First-principles data

| Crystal | System | Functional | Time of maximum potential energy [fs] | Displacement of the primary knock-on atom from its lattice site at maximum potential energy [angstrom] | Mo–Mo distance of closest approach in the simulation cell [angstrom] | d_min(Mo–S) reached in the cell [angstrom] | S–S distance of closest approach in the simulation cell [angstrom] |
|---|---|---|---|---|---|---|---|
| moly disulfide (MoS2) | Mo primary knock-on atom (PKA), 2H polytype, bonded to 6 S, 150-atom cell at 0 K, at r2SCAN+rVV10's lattice, kicked along [-0.32 1 -0.68 -0.47], 16° from pointing at a bonded neighbour, on a line that passes 0.7 Å from the S atom 2.3 Å ahead, one trajectory after a recoil of 22.6 eV | r2SCAN molecular dynamics | 207.4 | 3.96 | 2.46 | 1.78 | 1.74 |